First-principles data

C2Nb3P in P6_3/mmc was studied in HSE06, where its volume equals 12.5 Å³/atom.